DFT results

r2SCAN+SOC gives AlGa$_2$Sb$_3$ (F222, orthorhombic) a density of states N(E) averaged over approximately E$_F$ ± 0.4 eV of 0.368 states/eV per atom.

r2SCAN+SOC predicts that SnCdBa (Cmcm, orthorhombic) has a density of states N(E) averaged over approximately E$_F$ ± 0.4 eV of 0.275 states/eV per atom.